DFT results

Pd2SbPo (P-6m2) was studied in r²SCAN, where its E_form equals -0.34 eV per atom. tetragonal indium monobismuthide (P4/nmm) was studied in r2SCAN, for the best-conducting or the mean polarisation (remark: above a zero of ε1 at 0.67 eV that is too damped to count), where its lowest plasmon energy for the most conductive or the average polarisation equals 11.53 eV.